First-principles data

MgLa2Co2(010) slab [Immm, orthorhombic], 8.6 Å thick; MACE-MPA-0 (machine-learned potential); surface energy: 0.81 J/m2
LiZrRhSn(110) slab [F-43m, cubic], 9.0 Å thick; N12 (remark: doubtful: it includes the strain energy of another functional's geometry); surface energy: 1.96 J/m2